Simulation summary

Task: estimate the r²SCAN result for ZrSnTe4 (I-4).
Answer: density ρ 4.949 g/cc, average nearest-neighbor distance ⟨dNN⟩ 2.768 Å, lattice parameter a 6.407 Å, lattice parameter c 11.77 Å and Zr-site bond length averaged over the 4 nearest neighbours 2.765 Å

Task: estimate the r²SCAN result for Al1 Fe1 Ga1 Rh3 (#139).
Answer: density ρ 9.559 g/cc, average nearest-neighbor distance ⟨dNN⟩ 2.580 Å, lattice parameter a 4.226 Å, lattice parameter c 17.95 Å, average distance from Al to its 8 nearest neighbors 2.584 Å and average distance from Ga to its 8 nearest neighbors 2.584 Å

Task: estimate the r²SCAN result for Ag2 Ge1 Te3 (#44).
Answer: density ρ 5.918 g/cc, average nearest-neighbor distance ⟨dNN⟩ 2.666 Å, lattice parameter a 4.462 Å, cell length b 13.23 Å, lattice parameter c 6.378 Å and Ag-site bond length averaged over the 4 nearest neighbours 2.770 Å

Q: What does HSE give for Pb3HgSe2Te2 (R-3m)?
A: The density ρ is 8.497 g/cc, the average nearest-neighbor distance ⟨dNN⟩ is 3.084 Å, the lattice parameter a is 4.419 Å, the lattice parameter c is 42.83 Å and the Hg-site bond length averaged over the 6 nearest neighbours is 2.953 Å.

Q: What does r²SCAN give for Al1 In4 N3 Sb2 (#8)?
A: The density ρ is 6.095 g/cc, the average nearest-neighbor distance ⟨dNN⟩ is 2.215 Å, the lattice parameter a is 14.56 Å, the cell length b is 3.370 Å, the lattice parameter c is 10.25 Å and the β (conventional cell) is 123.3 degrees.

Task: estimate the r²SCAN result for Pt1 Ta4 (#12).
Answer: density ρ 17.67 g/cc, average nearest-neighbor distance ⟨dNN⟩ 2.762 Å, lattice parameter a 13.29 Å, cell length b 4.690 Å, lattice parameter c 2.791 Å and β (conventional cell) 97.07 degrees

Task: estimate the HSE result for lithium hafnate (#65).
Answer: density ρ 6.293 g/cc, average nearest-neighbor distance ⟨dNN⟩ 1.972 Å, lattice parameter a 4.166 Å, cell length b 9.520 Å, lattice parameter c 3.199 Å and Hf-site bond length averaged over the 6 nearest neighbours 2.087 Å
Experimentally, Li2HfO3 (Cc) has a density of 6.54 g/cm³ (directly measured, not X-ray density).

Q: What does r²SCAN give for Ag1 In1 Sn1 (#166)?
A: The density ρ is 7.676 g/cc, the average nearest-neighbor distance ⟨dNN⟩ is 2.855 Å, the lattice parameter a is 4.543 Å, the lattice parameter c is 24.79 Å and the In-site bond length averaged over the 11 nearest neighbours is 3.242 Å.

Task: estimate the HSE result for Ge1 Rb2 S4 Zn1 (#121).
Answer: density ρ 3.511 g/cc, average nearest-neighbor distance ⟨dNN⟩ 2.500 Å, lattice parameter a 8.039 Å, lattice parameter c 6.398 Å and S-site bond length averaged over the 2 nearest neighbours 2.324 Å

Q: What does r²SCAN give for Br1 Cl3 Cs1 Cu2 Tl1 (#1)?
A: The density ρ is 4.221 g/cc, the average nearest-neighbor distance ⟨dNN⟩ is 2.421 Å, the lattice parameter a is 6.742 Å, the cell length b is 6.777 Å, the lattice parameter c is 7.012 Å and the average distance from Cl to the nearest atom is 2.120 Å.

Q: What does r²SCAN give for ZrTaNb2Ge2 (P4mm)?
A: The density ρ is 9.374 g/cc, the average nearest-neighbor distance ⟨dNN⟩ is 2.709 Å, the lattice parameter a is 3.795 Å, the lattice parameter c is 7.420 Å and the Nb-site bond length averaged over the 8 nearest neighbours is 2.721 Å.

Task: estimate the r²SCAN result for zinc telluride (#194).
Answer: density ρ 6.766 g/cc, average nearest-neighbor distance ⟨dNN⟩ 2.872 Å, lattice parameter a 4.053 Å, lattice parameter c 6.660 Å and Zn-site bond length averaged over the 6 nearest neighbours 2.872 Å
Measurements on ZnTe (F-43m) find a density of 5.636 g/cm³ (300 K).

Task: estimate the r²SCAN result for Ag2 Cd1 Pb1 S4 (#121).
Answer: density ρ 5.433 g/cc, average nearest-neighbor distance ⟨dNN⟩ 2.540 Å, lattice parameter a 5.822 Å, lattice parameter c 11.97 Å and Pb-site bond length averaged over the 4 nearest neighbours 2.546 Å

Q: What does r²SCAN+D3(BJ) give for S1 Sb2 Sc2 Se3 Te2 (#8)?
A: The density ρ is 5.182 g/cc, the average nearest-neighbor distance ⟨dNN⟩ is 2.677 Å, the lattice parameter a is 19.48 Å, the cell length b is 3.935 Å, the lattice parameter c is 7.199 Å and the β (conventional cell) is 95.37 degrees.

Q: What does GGA-PBEsol give for Eu1 Ge6 Pt2 Sr1 (#38)?
A: The density ρ is 8.873 g/cc, the average nearest-neighbor distance ⟨dNN⟩ is 2.626 Å, the lattice parameter a is 6.301 Å, the cell length b is 6.333 Å, the lattice parameter c is 9.994 Å and the Eu-site bond length averaged over the 17 nearest neighbours is 3.378 Å.

Q: What does r²SCAN give for In1 Mo3 (#123)?
A: The density ρ is 9.803 g/cc, the average nearest-neighbor distance ⟨dNN⟩ is 2.755 Å, the lattice parameter a is 3.330 Å, the lattice parameter c is 6.152 Å and the avg. 1NN shell distance (Mo site) is 2.863 Å.

Task: estimate the r²SCAN result for Ir1 Nb1 Ta1 Ti1 (#216) (-1.5% biaxial strain in the (001) plane).
Answer: density ρ 13.43 g/cc, average nearest-neighbor distance ⟨dNN⟩ 2.743 Å, shortest Nb–neighbor distance in the first coordination shell 2.743 Å, first-shell Nb bond distance (max.) 2.743 Å and relative change in the (001) interplanar spacing 1.423 %

Q: What does r²SCAN+D3(BJ) give for carbon dioxide (#167)?
A: The density ρ is 1.750 g/cc and the average nearest-neighbor distance ⟨dNN⟩ is 1.160 Å.
When CO2 (solid, Pa-3) is measured, the density is 1.607 g/cm³ (163 K).

Q: What does GGA-PBEsol give for Ag2 Sb1 (#15)?
A: The density ρ is 9.495 g/cc, the average nearest-neighbor distance ⟨dNN⟩ is 2.922 Å, the lattice parameter a is 9.214 Å, the cell length b is 4.982 Å, the lattice parameter c is 6.878 Å and the β (conventional cell) is 131.6 degrees.

Q: What does r²SCAN give for ordered Nb0.5Ta0.5Mo2 (#156)?
A: The density ρ is 11.16 g/cc, the average nearest-neighbor distance ⟨dNN⟩ is 2.737 Å, the lattice parameter a is 4.528 Å, the lattice parameter c is 5.513 Å and the Ta-site bond length averaged over the 8 nearest neighbours is 2.773 Å.

Task: estimate the r²SCAN result for La6 O1 S1 Sc2 (#225).
Answer: density ρ 5.259 g/cc, average nearest-neighbor distance ⟨dNN⟩ 2.814 Å, lattice parameter a 10.71 Å, average distance from O to its 6 nearest neighbors 2.535 Å and average distance from S to its 6 nearest neighbors 2.818 Å

Task: estimate the r²SCAN result for Br2 O2 S1 Sr4 (#12).
Answer: density ρ 3.942 g/cc, cell length b 4.171 Å, lattice parameter c 7.663 Å, β (conventional cell) 109.5 degrees and avg. 1NN shell distance (Sr site) 2.360 Å

Q: What does HSE give for Al1 O6 Ru1 Sr2 (#225) (+0.5% biaxial strain in the (001) plane) (remark: not the ground state)?
A: The density ρ is 5.823 g/cc, the average nearest-neighbor distance ⟨dNN⟩ is 2.073 Å, the shortest Al–neighbor distance in the first coordination shell is 1.896 Å, the first-shell Al bond distance (max.) is 1.920 Å and the relative change in the (001) interplanar spacing is -0.381 %.

Task: estimate the GGA-PBEsol result for ZrHf3C4 (Pmmm).
Answer: density ρ 11.34 g/cc, average nearest-neighbor distance ⟨dNN⟩ 2.306 Å, lattice parameter a 3.269 Å, cell length b 4.623 Å, lattice parameter c 6.537 Å and Hf-site bond length averaged over the 6 nearest neighbours 2.309 Å